Computed values

Formula	Space group	System	Functional	Result
TiSe₃	No. 11	+3.6% [010]/[100] shear strain	HSE06+D3(BJ)	theoretical smallest direct gap 0.622 eV
CsRbSe	No. 131	-	hybrid DFT (HSE06)	theoretical smallest direct gap 2.592 eV; directionally averaged hole effective mass (harmonic mean) 1.978 m₀
CuIn₂PSe₂	No. 119	-	hybrid DFT (HSE06)	theoretical smallest direct gap 0.846 eV; directionally averaged hole effective mass (harmonic mean) 0.248 m₀
LaHfN₂I	No. 11	external pressure of 2 GPa	optB88-vdW	theoretical smallest direct gap 2.067 eV